Calculated properties

a free-standing (101) film of 8 cation layers cut from polar orthorhombic (Pca21) HfO2, polar axis c, with 5 H2O taken up on each face per 36 Å² cell by r2SCAN+rVV10 (remark: not checked against measurements; it may have no barrier to the lower form; only metastable) → mean d(M–O_3c) at the P⁻ surface 2.09 Å, average Bader charge of O bonded to 3 cations at the negative polar face -1.31 e, average M–OH bond length for OH attached to 1 metal center at the P− surface 2.08 Å, average net Bader charge of 1-fold cation-coordinated OH at the negative polar surface -0.67 e, average bond length of OH coordinated to 2 cations on the negatively polarized surface 2.14 Å, Bader charge averaged over OH species bonded to 2 cations at the surface with negative bound charge -0.68 e
slab model of the orthorhombic Pca21 Hf<sub>0.5</sub>Zr<sub>0.5</sub>O<sub>2</sub> (111) surface (free-standing, 5 cation layers), polar c axis, layer-by-layer Hf/Zr ordering, 6 adsorbed H<sub>2</sub>O per face per 45 Å² surface unit cell by r2SCAN+rVV10 (remark: not checked against measurements) → mean d(M–O_3c) at the P⁻ surface 2.11 Å, average Bader charge of O bonded to 3 cations at the negative polar face -1.32 e, mean d(M–O_4c) at the P⁻ surface 2.18 Å, average Bader charge of O bonded to 4 cations at the negative polar face -1.34 e, average M–OH bond length for OH attached to 1 metal center at the P− surface 2.09 Å, average net Bader charge of 1-fold cation-coordinated OH at the negative polar surface -0.67 e
a free-standing (-111) film of 8 cation layers cut from monoclinic (P21/c) ZrO2, with 4 × (O replaced by 2 F) on each face per 44 Å² cell by r2SCAN+rVV10 (remark: not checked against measurements) → average surface M–O_3c bond length 2.07 Å, mean QTAIM charge of surface O with 3 nearest-neighbour cations -1.26 e, average surface M–O_4c bond length 2.21 Å, mean QTAIM charge of surface O with 4 nearest-neighbour cations -1.33 e